First-principles data

m-HfO2 (-101) slab in vacuum (P21/c, 8 cation layers), 35 Å² surface cell, 1 O swapped for NH on each of the top and bottom faces by r2SCAN+rVV10 (remark: not checked against measurements) -> (d_1,2 − d_bulk)/d_bulk for cation planes numbered from the surface (mean over both sides of the slab) -8.5 %, (d_2,3 − d_bulk)/d_bulk for cation planes numbered from the surface (mean over both sides of the slab) 0.0 %, (d_3,4 − d_bulk)/d_bulk for cation planes numbered from the surface (mean over both sides of the slab) 0.7 %, (d_4,5 − d_bulk)/d_bulk for cation planes numbered from the surface (mean over both sides of the slab) -0.9 %
a free-standing (111) film of 5 cation layers cut from polar orthorhombic (Pca21) ZrO2, polar axis c, with 1 × (Cl⁻ added on the positive face and H⁺ added on the negative face) per 46 Å² cell by r2SCAN+rVV10 (remark: not checked against measurements) -> interlayer relaxation between cation layers 1 and 2 relative to the bulk (numbered from the positive polar surface) 0.1 %, interlayer relaxation between cation layers 2 and 3 relative to the bulk (numbered from the positive polar surface) -0.2 %, interlayer relaxation between cation layers 3 and 4 relative to the bulk (numbered from the positive polar surface) 0.1 %, interlayer relaxation between cation layers 4 and 5 relative to the bulk (numbered from the positive polar surface) -0.4 %
a free-standing (010) film of 6 cation layers cut from polar orthorhombic (Pca21) Hf0.5Zr0.5O2, polar axis c, Hf and Zr in alternate planes, with 1 × (O replaced by 2 F) on each face per 27 Å² cell by r2SCAN+rVV10 (remark: not checked against measurements) -> (d_1,2 − d_bulk)/d_bulk for cation planes numbered from the surface (mean over both sides of the slab) -0.6 %, (d_2,3 − d_bulk)/d_bulk for cation planes numbered from the surface (mean over both sides of the slab) 0.2 %, (d_3,4 − d_bulk)/d_bulk for cation planes numbered from the surface (mean over both sides of the slab) -0.5 %
free-standing brookite TiO2 nanosheet with (001) faces and 6 cation layers, indices referred to a 9.2 × 5.4 × 5.1 Å cell, in-plane lattice parameters optimized, as-cut areas used, clean surfaces by r2SCAN+rVV10 (remark: this method missed its lab check) -> (d_1,2 − d_bulk)/d_bulk for cation planes numbered from the surface (mean over both sides of the slab) 8.9 %, (d_2,3 − d_bulk)/d_bulk for cation planes numbered from the surface (mean over both sides of the slab) -1.1 %, (d_3,4 − d_bulk)/d_bulk for cation planes numbered from the surface (mean over both sides of the slab) -0.8 %
8-cation-layer CeO2(110) slab (fluorite, Fm-3m) in vacuum, 42 Å² surface cell, 1 NH3 added to each of the top and bottom faces by r2SCAN+rVV10 (remark: not checked against measurements) -> (d_1,2 − d_bulk)/d_bulk for cation planes numbered from the surface (mean over both sides of the slab) -11.7 %, (d_2,3 − d_bulk)/d_bulk for cation planes numbered from the surface (mean over both sides of the slab) 6.0 %, (d_3,4 − d_bulk)/d_bulk for cation planes numbered from the surface (mean over both sides of the slab) -2.8 %, (d_4,5 − d_bulk)/d_bulk for cation planes numbered from the surface (mean over both sides of the slab) 2.2 %